crystal, system, method, remark, "free-surface segregation energy from an interstitial site in bulk CuAl2 (negative if bound), solute on the TaN fracture surface [eV]"
interstitial N at the metastable form of the coincidence interface of Al-terminated θ-CuAl2(001) with Ta-terminated WC-type TaN(0001), "one solute atom per 1.08 nm², matched at 3:15 surface cells, rotated by 15°, TaN strained by 0.1% and -3.7%", DFT-r2SCAN, "not checked against measurements; an idealized interface, with no sites tried inside the TaN; the clean interface may be only metastable; the host has moments that may be an artifact; the conductor would break within itself first; the fracture surfaces are metastable", -1.34